Computed values

GaN, V_Ga-Zn_Ga associate, charge -1, spin 3/2, about C1 symmetry, nucleus: Ga with 4 N at 1.90 to 1.96 Å, 1.9 Å from the atom with the most spin by PBEsol on HSE06 geometries → quadrupole coupling eQVzz/h of ⁶⁹Ga -12.4 MHz, net spin on the atom (in its Voronoi cell) 0.001 electrons
β-Ga₂O₃, Ca_Ga, charge 0, spin 1/2, on the Ga site with 6 O at a mean 2.00 Å, about C1 symmetry, nucleus: Ga with 6 O at 1.94 to 2.08 Å, 4.41 Å from the atom with the most spin by HSE06 → quadrupole coupling eQVzz/h of ⁶⁹Ga 11.9 MHz, field-gradient asymmetry η 0.30, net spin on the atom (in its Voronoi cell) 0.000 electrons, net d spin on the atom (in its PAW sphere) 0.001 electrons